formula; symmetry; functional; result
Sr2YFe3O9; P-3m1; CHGNet 0.3.0 (machine-learned potential); lowest optical phonon frequency at Γ (imaginary shown as negative) -242.9 cm^-1
CuMn2Se4; C2/m; MACE-MPA-0 (machine-learned potential); lowest optical phonon frequency at Γ (imaginary shown as negative) 48.80 cm^-1
AgRu2Sn4; No. 166; PET-MAD-S 1.6 (machine-learned potential); lowest optical phonon frequency at Γ (imaginary shown as negative) 70.40 cm^-1
NiY2Zn; No. 123; PBEsol; lowest optical phonon frequency at Γ (imaginary shown as negative) 94.29 cm^-1
CdHg2S5Zn2; No. 160; PET-OMAD-S (machine-learned potential); lowest optical phonon frequency at Γ (imaginary shown as negative) 20.38 cm^-1
GaPdRhTi; No. 216; PBEsol; lowest optical phonon frequency at Γ (imaginary shown as negative) 96.48 cm^-1
Cu2Pt4S3Se3; No. 156; MACE-MPA-0 (machine-learned potential); lowest optical phonon frequency at Γ (imaginary shown as negative) 52.93 cm^-1
F4LaLi; No. 123; PBEsol; "lowest optical phonon frequency at Γ (imaginary shown as negative) -177.9 cm^-1; average high-frequency dielectric constant 2.434; long-wavelength refractive index n∞ averaged over polarisation directions 1.560; ne − no -0.074"
BaHgZn2; No. 160; PET-MAD-S 1.6 (machine-learned potential); lowest optical phonon frequency at Γ (imaginary shown as negative) 61.45 cm^-1
Pd2AuSn; P4/mmm; PET-OMat-S (machine-learned potential); lowest optical phonon frequency at Γ (imaginary shown as negative) 73.96 cm^-1
HgPb3S4; No. 123; PET-MAD-S 1.6 (machine-learned potential); lowest optical phonon frequency at Γ (imaginary shown as negative) -35.94 cm^-1
FrLi3S2; P-3m1; PBEsol; "lowest optical phonon frequency at Γ (imaginary shown as negative) -65.03 cm^-1; average high-frequency dielectric constant 3.105; long-wavelength refractive index n∞ averaged over polarisation directions 1.762; ne − no -0.066"